DFT results

PdLaAs2 (#63) was studied in r2SCAN, where its La 5d electron count per atom (filled states) equals 2.0, its La 4f electron count per atom (filled states) equals 0.2, its centre of gravity of the occupied La 4f states with respect to the Fermi energy equals -1.70 eV, its Pd 4d electron count per atom (filled states) equals 9.2, its centre of gravity of the occupied Pd 4d states with respect to the Fermi energy equals -3.80 eV and its As 4s electron count per atom (filled states) equals 1.6.
Pd12Al3Sb (P4/mmm) was studied in r2SCAN, where its unscreened Drude plasma energy equals 3.58 eV, its smallest principal value of unscreened ħω_p equals 3.13 eV, its LSPR quality factor −ε′/ε″ (λ = 633 nm) equals 0.14, its absorptance averaged over the solar spectrum in the opaque limit equals 37 %, its visible light transmittance of a 10 nm film equals 16 % and its width of the energy range where the principal components of Re ε differ in sign equals 0.00 eV.
C12H21NO4 (#1) was studied in r²SCAN+rVV10, where its mean atomic volume equals 8.3 Å^3/atom.
Within r2SCAN, Gd4ON3 (#65) is found to have a total magnetic moment per atom of 0.00 μB per atom.
Within r2SCAN, Zn2CaSrSi2 (#164) is found to have a principal EFG component Vzz at the Sr site of -1.46 ×10²¹ V/m², a (Vxx − Vyy)/Vzz at the Sr site of 0.00, a Sr quadrupolar coupling constant CQ (absolute value) of 10.8 MHz, a highest-frequency Sr NQR line of 1.79 MHz, a principal EFG component Vzz at the Ca site of -0.17 ×10²¹ V/m² and a (Vxx − Vyy)/Vzz at the Ca site of 0.00.
Within r2SCAN, ZrTi2In (P4/mmm) is found to have a Zr 4d projected DOS at the Fermi level (states/eV per Zr atom) of 0.84, a Ti 3d projected DOS at the Fermi level (states/eV per Ti atom) of 0.74, an In 5s projected DOS at the Fermi level (states/eV per In atom) of 0.005 and an In 5p projected DOS at the Fermi level (states/eV per In atom) of 0.23.
Within r²SCAN+rVV10, Ba2InSbS5 (Cmc21) is found to have a principal EFG component Vzz at the In site of 6.67 ×10²¹ V/m², a (Vxx − Vyy)/Vzz at the In site of 0.64, an In quadrupolar coupling constant CQ (absolute value) of 125 MHz, a highest-frequency In NQR line of 20.0 MHz, a principal EFG component Vzz at the Sb site of -17.4 ×10²¹ V/m² and a (Vxx − Vyy)/Vzz at the Sb site of 0.01.
TiV3O8 (P1) was studied in r²SCAN+U, where its Ti 3d electron count per atom (filled states) equals 1.9, its occupied Ti 3d band center relative to the valence band maximum equals -4.82 eV, its V 3d electron count per atom (filled states) equals 2.9, its occupied V 3d band center relative to the valence band maximum equals -4.11 eV, its O 2p electron count per atom (filled states) equals 4.9 and its occupied O 2p band center relative to the valence band maximum equals -4.44 eV.